formula  space group  system  observed  functional  remark  result
YbHf₁₅Ge₁₆  Cm, No. 8  spin polarization neglected  -  DFT (r2SCAN)  -  formation enthalpy -0.69 eV atom⁻¹
Ti3SnO8  P2/m  -  -  DFT (r2SCAN)  -  formation enthalpy -2.94 eV atom⁻¹
(0001)-oriented Sr₂Pd₇ surface  R3̄m, No. 166  slab: large  -  learned potential, on a structure that it relaxed and DFT didn't  -  MLIP adsorption energy of C (MLIP-relaxed structure, no DFT relaxation) 2.26 eV; MLIP adsorption energy of O (MLIP-relaxed structure, no DFT relaxation) 0.72 eV; E_ads(C) − E_ads(O) from an MLIP (MLIP-relaxed structure, no DFT relaxation) 1.544 eV
Zn₈Ge₈MoTe₇O₄₈  P312, No. 149  -  -  r2SCANh  -  formation enthalpy -1.48 eV atom⁻¹
LuNbGe  P4/nmm, No. 129  -  -  r2SCAN+rVV10  -  mean atomic volume 19.9 Å³ per atom
Ba₂CdTe₃  Pnma, No. 62  -  -  HSE06 with spin-orbit coupling where it matters, averaged at 300 K, over all directions  -  average hole effective mass (HSE06) 0.66 m_e
C49 titanium disilicide  Cmcm, No. 63  Seᵢ  -  DFT (r2SCAN)  with the framework broken  interstitial selenium binding energy -5.84 eV
HfZrAs  Pnma, No. 62  -  -  DFT (r2SCAN)  -  ρ_calc 9.77 g/cc; formation energy with respect to competing phases 12 meV atom⁻¹; E_coh per atom 5.97 eV atom⁻¹; total DOS at the Fermi energy 0.67 per eV per atom
Rb2NaFeF6  Fm-3m  -  -  r2SCAN+U  -  formation enthalpy -2.98 eV atom⁻¹
(113̄)-oriented ZrNi₃Si₂ surface  C2/m, No. 12  spin polarization neglected  -  DFT (r2SCAN)  -  γ_surf 1.98 J m-2
Na₆Sr₁₈MgRu₅O₃₆  P3̄, No. 147  -  -  hybrid DFT (HSE06)  -  theoretical Eg 0.00 eV
CuPtPS2  Cmc21  -  -  an optimally tuned hybrid (PBE-based)  -  tuned short-range exact-exchange admixture 23.1 %; position variance ⟨r²⟩ − ⟨r⟩² of the tuning Wannier function 0.88 Å²
La4Ir  I41/amd  (103) surface  -  DFT (r2SCAN)  -  electron work function 2.66 eV
Zr₅C₄  I4/m, No. 87  -  -  DFT-PBEsol  -  elastic shear modulus 140 GPa; Young modulus 338 GPa
jeppeite (potassium hexatitanate)  -  -  density 3.3 g/cm³ (single crystal, 298 K)  DFT (r2SCAN)  -  ρ_calc 3.57 g/cc; formation energy with respect to competing phases -21 meV atom⁻¹; E_coh per atom 6.38 eV atom⁻¹
TiW2Re  Immm  (010) surface  -  DFT-PBEsol  -  γ_surf 3.33 J m-2
K₃NaW₂O₈  C2/c, No. 15  -  -  DFT (r2SCAN)  -  ρ_calc 4.43 g/cc; formation energy with respect to competing phases 4 meV atom⁻¹; E_coh per atom 5.37 eV atom⁻¹
C3S (Ca₃SiO₅)  I4/mcm, No. 140  -  Ca3SiO5 (hatrurite, R3m): density 3.139 g/cm³ (298 K)  DFT (r2SCAN)  -  ρ_calc 3.47 g/cc; formation energy with respect to competing phases 63 meV atom⁻¹; E_coh per atom 6.03 eV atom⁻¹
(221)-oriented BaPd₃Ag₂ surface  Cmmm, No. 65  -  -  DFT (r2SCAN)  -  γ_surf 1.03 J m-2
bismuth oxyselenide (Bi₂O₂Se)  I4/mmm, No. 139  (001) slab, against: CdTe  -  band alignment (HSE06, as a correction to r2SCAN+rVV10)  about 0.6 eV less on a face of like energy  lower of the HSE06 electron and hole injection barriers from CdTe -0.52 eV
Ga₂GeSe  I4̄2d, No. 122  -  -  the study of doping limits (r2SCAN+rVV10, against HSE06's band edges)  -  n-type doping limit below the CBM 0.22 eV; p-type Fermi-level pinning energy above the valence-band maximum 0.12 eV; lower of the two doping limits, each measured into the gap from its band edge 0.12 eV
sodium bisulfide (NaSH)  P2₁/m, No. 11  -  -  r2SCAN+rVV10  -  mean atomic volume 16.6 Å³ per atom
Ba₂PBr  R3̄m, No. 166  -  -  hybrid DFT (HSE06)  -  theoretical smallest valence-to-conduction band separation at the same k-point 1.95 eV; theoretical E_gap with SO coupling 1.92 eV
MgPd₃  I4/mmm, No. 139  Hᵢ  -  BEEF-vdW  in a cell of 16 atoms  interstitial hydrogen binding energy 0.18 eV; relaxation volume Ω_rel of an interstitial hydrogen atom 2.1 Å^3